Computed values

Within PBEsol, interstitial O in a stack of amorphous HfO2 sandwiched between TiN(001) electrodes (depth in electrode 3.2 Å (from interface 1), sheet density 8.6×10¹³ cm⁻²) (remark: one site in one model) is found to have a Bader charge of the O atom of -1.11 e.